| Crystal | Space group | Case | Method | Result |
|---|---|---|---|---|
| Ti5Nb3CN7 | Cm | Zr substituting for Ti (site 3 of 4), 1 in 10 | PBEsol | density of states within about 0.4 eV of the Fermi level 0.394 states/eV per atom |
| MgZrPdAg | F-43m | neutral Ag-on-Zr antisite, 32-atom cell | r2SCAN | density of states within about 0.4 eV of the Fermi level 0.601 states/eV per atom |
| MgMnCu2S4 | I-42m | - | LDA | density of states within about 0.4 eV of the Fermi level 0.357 states/eV per atom; spin polarisation near the Fermi level 86.09 %; largest spin moment on one atom 3.020 μB |
| ditantalum silicide (Ta2Si) | I4/mcm | Mg(Si) center, dopant: Mg, 25% | PBEsol | density of states within about 0.4 eV of the Fermi level 0.626 states/eV per atom |
| Ca2PtRhSi2 | P21/m | - | PBEsol | density of states within about 0.4 eV of the Fermi level 0.524 states/eV per atom |
| YRuGa5 | P4/mmm | - | PBEsol | density of states within about 0.4 eV of the Fermi level 0.335 states/eV per atom |
| Nb6FeSn2 | P31m | Pb substituting for Sn, 1 in 6 | LDA | density of states within about 0.4 eV of the Fermi level 0.826 states/eV per atom |
| L12 VRh3 | - | - | r2SCAN | density of states within about 0.4 eV of the Fermi level 0.679 states/eV per atom |
| HfSeTe | P1 | - | r2SCAN | density of states within about 0.4 eV of the Fermi level 0.137 states/eV per atom |
| IrCo6Pt | P-6m2 | N(i)^{×} center, supercell of 24 atoms | HSE06 | density of states within about 0.4 eV of the Fermi level 0.299 states/eV per atom; spin polarisation near the Fermi level -35.68 %; largest spin moment on one atom 2.231 μB |
| Y4ScSe4 | I4/m | - | r²SCAN+SOC | density of states within about 0.4 eV of the Fermi level 0.633 states/eV per atom |
| L21 MnCo2Ge | - | Cr(Mn) center, dopant: Cr, 25% | HISS | density of states within about 0.4 eV of the Fermi level 0.560 states/eV per atom; spin polarisation near the Fermi level -45.54 %; net spin moment of the cell 23.45 μB; largest spin moment on one atom 3.791 μB |
| La3Ti4O12 | Amm2 | H(i)^{×} center, supercell of 38 atoms | OFR2 | density of states within about 0.4 eV of the Fermi level 0.304 states/eV per atom |
| Hf2ZrTiN4 | P4mm | - | r2SCAN | density of states within about 0.4 eV of the Fermi level 0.356 states/eV per atom |
| Co6HfZr2Si6 | I4/mmm | - | HSE06 | density of states within about 0.4 eV of the Fermi level 0.293 states/eV per atom |
| Ti8Al2C3N3 | P3m1 | - | r2SCAN | density of states within about 0.4 eV of the Fermi level 0.408 states/eV per atom |